Calculated properties

Task: estimate the HSE result for HfNi (space group R3̄m) (remark: doubtful: it includes the strain energy of another functional's geometry).
Answer: relative total energy (P31m phase taken as zero) 261.2 meV/atom